| Compound | Space group | Case | Theory | Result |
|---|---|---|---|---|
| (010) O$_{4}$SnTi surface | No. 65 | 10.0 Å slab | GGA-PBEsol | ionization potential (IP) 7.18 eV |
| C$_{2}$GeSn | - | nanosheet | GGA-PBE | ionization potential (IP) 4.66 eV |
| (010) Al$_{3}$CoRhRu surface | No. 38 | 6.2 Å slab | GGA-PBEsol | surface energy 2.50 J/m^2 |
| LuNaSSe | No. 109 | - | MACE-MPA-0 (machine-learned potential) | volume per atom 23.0 Å³/atom |